Simulation summary

When the reaction O-H* + Hf(NEtMe)4 → O-Hf(NEtMe)3* + HNEtMe (Hf(NEtMe)4 = tetrakis(ethylmethylamido)hafnium) at a full inhibitor layer of (dimethylamino)trimethylsilane (bound by SiMe3(NMe2) + H* → SiC3H9* + C2H7N; 2.8 per nm²) on amorphous SiO2 surface bearing 4.1 OH groups per nm² (1.45 nm² cell) is calculated with rev-vdW-DF2//r2SCAN+rVV10 (remark: not checked against measurements; an unconfirmed saddle; one patch of a glass that a learned potential made; the slab has a lower form), the E_TS relative to the separated reactants is 1.33 eV and the surface reaction barrier starting from the adsorbed state is 1.94 eV.
When the reaction Hf(NMe2)4 → C8H23HfN4* + H* (by C-H scission; Hf(NMe2)4 = tetrakis(dimethylamido)hafnium) at a full inhibitor layer of trimethoxy(propyl)silane (bound by Si(nPr)(OMe)3 → SiC6H15O3* + ½ H2; 1.9 per nm²) on bare Ru(0001) (1.57 nm² cell) is calculated with r2SCAN+rVV10 (remark: not checked against measurements), the E_TS relative to the separated reactants is 0.52 eV, the surface reaction barrier starting from the adsorbed state is 1.30 eV, the transition-state energy difference between the inhibited and uninhibited surfaces (inhibited − uninhibited, each at its best site) is 4.09 eV and the ΔE_r for forming the adsorbed products from the non-interacting reactants is -0.04 eV.
We ran rev-vdW-DF2//r2SCAN+rVV10 on the reaction HfCp(NMe2)3 → C11H22HfN3* + H* (by C-H scission; HfCp(NMe2)3 = (cyclopentadienyl)tris(dimethylamido)hafnium) at a full inhibitor layer of benzaldehyde (bound by benzaldehyde → C7H5O* + ½ H2; 2.0 per nm²) on clean W(110) surface (1.48 nm² cell) (remark: not checked against measurements; an unconfirmed saddle) and found that its E_TS relative to the separated reactants is 0.19 eV, its surface reaction barrier starting from the adsorbed state is 0.99 eV and its transition-state energy difference between the inhibited and uninhibited surfaces (inhibited − uninhibited, each at its best site) is 2.86 eV.
When the reaction Si-CH3 + H2 → Si-H + CH4 of one molecule with one Si-CH3 bond in hydrogenated amorphous silicon carbonitride (SiCN:H) with 39% H (modelled as Si36N22C28H54) (at one 1.87 Å bond picked as typical, with the attacked Si bonded to 1 H and 3 C, and the leaving C to 3 H and 1 Si at angles of 105°, 113° and 114° to the bond) is calculated with r2SCAN on r2SCAN+rVV10 geometries (remark: barely checked against measurements; the glass is a bond-switching model; other bonds change too; probably about 0.2 eV too low, to judge by coupled cluster on molecules), the transition-state energy relative to the gas-phase molecule and pristine glass is 2.79 eV and the activation energy relative to the molecule's lowest-energy state next to the bond is 2.84 eV.
We ran rev-vdW-DF2//r2SCAN+rVV10 on the reaction O-H* + MoOF4 → O-MoOF3* + HF on TiN(111), with a full layer of O in the places of the next N, and H on one O in three (0.93 nm² cell) (remark: r2SCAN+rVV10 missed its lab check on barriers) and found that its E_TS relative to the separated reactants is -0.97 eV.
When the reaction [I]* + HfCl4 → Cl* + [I]HfCl3* at a full inhibitor layer of iodoethane (bound by EtI → C2H5* + I*; 1.7 per nm²), less one molecule per cell, on amorphous HfO2 with 6.7 OH per nm² (1.19 nm² cell) is calculated with HSE06-D3(BJ)//r2SCAN+rVV10 (remark: not checked against measurements; one patch of a glass that a learned potential made), the E_TS relative to the separated reactants is -0.48 eV, the surface reaction barrier starting from the adsorbed state is 2.24 eV and the overall reaction energy, separated reactants to separated products is 0.25 eV.
When the reaction Mo(CO)6 → MoC6O6(NH2)* (in which the surface's Si-N bond parts, with what it took from the surface in brackets) at a full inhibitor layer of butanoic acid (bound by nPrCOOH + NH2* → C4H7O2* + NH3; 4.3 per nm²), less one molecule per cell, on amorphous Si3N4 surface with 4.3 NH2 nm⁻² and 4.3 NH nm⁻² (1.16 nm² cell) is calculated with ωB97M-V//r2SCAN+rVV10 (remark: not checked against measurements; its edge-sharing tetrahedra may be unusually reactive; one patch of a glass that a learned potential made; the slab has a lower form), the E_TS relative to the separated reactants is 1.25 eV, the surface reaction barrier starting from the adsorbed state is 1.94 eV, the transition-state energy difference between the inhibited and uninhibited surfaces (inhibited − uninhibited, each at its best site) is 0.08 eV and the ΔE_r for forming the adsorbed products from the non-interacting reactants is -0.21 eV.
We ran PBE0-D3(BJ) on r2SCAN+rVV10 geometries on the reaction Si-C + NH3 → Si-NH2 + H-C of one molecule with one Si-C bond in silicon oxycarbide (amorphous, 9 at% C, 0 at% H, model formula Si42C10O64) (at one 1.97 Å bond picked as typical, with the attacked Si bonded to 3 O and 1 C, and the leaving C to 4 Si at angles of 100°, 110° and 111° to the bond) (remark: barely checked against measurements; the glass is a bond-switching model; probably about 0.2 eV too low, to judge by coupled cluster on molecules) and found that its transition-state energy relative to the gas-phase molecule and pristine glass is 3.25 eV.
We ran r2SCAN+rVV10 on the reaction C6H13S* + H2 → HexSH + H* at a full inhibitor layer of hexanethiol (bound by HexSH + OH* → C6H13S* + H2O; 4.5 per nm²) on amorphous Al2O3 surface bearing 7.2 OH groups per nm² (1.11 nm² cell) (remark: this method missed its lab check on layers' densities and losses; one patch of a glass that a learned potential made; the slab has a lower form) and found that its E_TS relative to the separated reactants is 1.71 eV and its overall reaction energy, separated reactants to separated products is 1.43 eV.
We ran r2SCAN+rVV10 on the reaction B-O + HF → B-F + H-O of one molecule with one B-O bond in borophosphosilicate glass (Si28B6P4O75, B:P:Si = 3:2:14) (at one 1.36 Å bond picked as typical, with the attacked B bonded to 3 O, and the leaving O to 1 B and 1 Si at an angle of 124° to the bond) (remark: barely checked against measurements; the glass is a bond-switching model; probably about 0.2 eV too low, to judge by coupled cluster on molecules; the attacked bond doesn't fully break) and found that its transition-state energy relative to the gas-phase molecule and pristine glass is 0.79 eV and its activation energy relative to the molecule's lowest-energy state next to the bond is 1.25 eV.
We ran rev-vdW-DF2//r2SCAN+rVV10 on the reaction Ru(tmm)(CO)3 → Ru(tmm)(CO)2* + CO* (Ru(tmm)(CO)3 = tricarbonyl(trimethylenemethane)ruthenium) at a full inhibitor layer of acetylacetone (enol) (bound by Hacac → C5H7O2* + ½ H2; 2.4 per nm²), less one molecule per cell, on clean Pt(111) surface (1.67 nm² cell) (remark: not checked against measurements) and found that its E_TS relative to the separated reactants is -1.83 eV, its surface reaction barrier starting from the adsorbed state is 0.22 eV, its transition-state energy difference between the inhibited and uninhibited surfaces (inhibited − uninhibited, each at its best site) is 1.16 eV and its ΔE_r for forming the adsorbed products from the non-interacting reactants is -1.81 eV.
We ran r2SCAN+rVV10 on the reaction Si-C + HCl → Si-Cl + H-C of one molecule with one Si-C bond in OSG (SiCOH) with a Si-CH2-Si to Si-O-Si ratio of 1:3 (Si32C16O48H32 cell) (at one 1.87 Å bond picked for a low transition state, with the attacked Si bonded to 2 O and 2 C, and the leaving C to 2 H and 2 Si at angles of 108°, 108° and 120° to the bond) (remark: barely checked against measurements; the glass is a bond-switching model; probably about 0.2 eV too low, to judge by coupled cluster on molecules) and found that its transition-state energy relative to the gas-phase molecule and pristine glass is 1.07 eV and its activation energy relative to the molecule's lowest-energy state next to the bond is 1.39 eV.